DFT results

r2SCAN meta-GGA run on gallium aluminum antimonide GaAlSb2 (space group P-4m2) finished: magnetic moment per atom = 0.0 Bohr magnetons per atom
r2SCAN+U run on copper oxide Cu3O2 (space group Cmmm) finished: magnetic moment per atom = 0.0 Bohr magnetons per atom
r2SCAN meta-GGA run on SiPN3 (space group Pna21) finished: magnetic moment per atom = 0.0 Bohr magnetons per atom
r2SCAN+rVV10 run on TaPd2 intermetallic (space group Immm) finished: magnetic moment per atom = 0.0 Bohr magnetons per atom
r2SCAN meta-GGA run on iron ruthenium silicide FeRuSi2 (space group P21) finished: magnetic moment per atom = 0.0 Bohr magnetons per atom
r2SCAN meta-GGA run on Cr2Co4Ga7 intermetallic (space group R-3m) (remark: the magnetic order is undecided) finished: magnetic moment per atom = 0.0 Bohr magnetons per atom
r2SCAN meta-GGA run on indium gallium aluminum selenide In2GaAlSe4 (space group P3m1) finished: magnetic moment per atom = 0.0 Bohr magnetons per atom
r2SCAN meta-GGA run on lanthanum iridium oxide La2IrO6 (space group P21/c) finished: magnetic moment per atom = 0.0 Bohr magnetons per atom
r2SCAN meta-GGA run on Cs2Ag intermetallic (space group P21/m) finished: magnetic moment per atom = 0.0 Bohr magnetons per atom
r2SCAN meta-GGA run on KCu3Au2 intermetallic (space group P6/mmm) finished: magnetic moment per atom = 0.0 Bohr magnetons per atom
r2SCAN meta-GGA run on Cs2BaHgSiTe5 (space group Pnma) finished: magnetic moment per atom = 0.0 Bohr magnetons per atom
r2SCAN+rVV10 run on Ge2AsP (space group P63mc) finished: magnetic moment per atom = 0.0 Bohr magnetons per atom
r2SCAN meta-GGA run on lithium manganese nickel germanide Li3Mn5Ni5Ge5 (space group I-4m2) finished: magnetic moment per atom = 1.0 Bohr magnetons per atom
r2SCAN+rVV10 run on Sn3Se2S (space group Pnma) finished: magnetic moment per atom = 0.0 Bohr magnetons per atom
r2SCAN+rVV10 run on mercury molybdenum telluride HgMo2Te4 (space group R-3m) finished: magnetic moment per atom = 0.0 Bohr magnetons per atom
r2SCAN meta-GGA run on O1-CoO2 (remark: the magnetic order is undecided) finished: magnetic moment per atom = 0.0 Bohr magnetons per atom
r2SCAN meta-GGA run on CuBe7B2 (space group P4mm) finished: magnetic moment per atom = 0.0 Bohr magnetons per atom
r2SCAN meta-GGA run on TlBO2 (space group P41) finished: magnetic moment per atom = 0.0 Bohr magnetons per atom
r2SCAN+rVV10 run on PbGe2Te3 (space group Cmc21) finished: magnetic moment per atom = 0.0 Bohr magnetons per atom
DFT (PBEsol) run on Ti9Si7 (space group I-42m) finished: magnetic moment per atom = 0.0 Bohr magnetons per atom
r2SCAN meta-GGA run on Li21Cr6Mn2Si16H2F17 (space group I4/mmm) finished: magnetic moment per atom = 0.0 Bohr magnetons per atom
DFT (PBEsol) run on Hf2Ta2C2SbP (space group P-6m2) finished: magnetic moment per atom = 0.0 Bohr magnetons per atom
r2SCAN meta-GGA run on ε-Cu3Sb finished: magnetic moment per atom = 0.0 Bohr magnetons per atom
r2SCAN+rVV10 run on Bi2SbTe4 (space group R-3m) finished: magnetic moment per atom = 0.0 Bohr magnetons per atom